Simulation summary

crystal; space group; system; theory; result
Sc₃Al₂GaN₆; P3m1, #156; -; OFR2; E_form -1.48 eV atom⁻¹
NbV₂Ga₃; C2/m, #12; -; WC; density of electronic states g(E) within roughly 0.2 eV on either side of the Fermi level 0.673 states/eV per atom
MnCuZn6; P4/mmm; +1% biaxial strain in the (001) plane; r²SCAN+rVV10; "density of electronic states g(E) within roughly 0.2 eV on either side of the Fermi level 0.265 states/eV per atom; spin polarization around the Fermi energy -27.49 %; highest spin moment of any atom 3.623 Bohr magnetons; average in-plane stress (σxx + σyy)/2 (tensile > 0) 0.911 GPa"
Cd₄SSe₂Te; R3m, #160; -; Stillinger-Weber (force field); bulk modulus B0 51 GPa